Computed values

* zinc blende AlN, Zr(Al) defect, substituted fraction x = 1/27: HSE06 (remark: doubtful) total spin moment per cell 0.250 μ_B, maximum atom-resolved spin moment 0.052 μ_B
* Pb2HfSnO6 [R3], Ga substituting for Pb (site 1 of 2), 1 in 6: SCAN total spin moment per cell 1 μ_B, maximum atom-resolved spin moment 0.417 μ_B
* NbWCrN3 [Cm, no. 8], neutral Cr(Nb) defect, 24-site supercell: HSE12s total spin moment per cell 1.237 μ_B, maximum atom-resolved spin moment 3.138 μ_B
* ordered CdS0.6Te0.4 [Cm, no. 8], Sb(Te) defect, substituted fraction x = 1/6: LDA (remark: doubtful) total spin moment per cell 0.000 μ_B, maximum atom-resolved spin moment 0.000 μ_B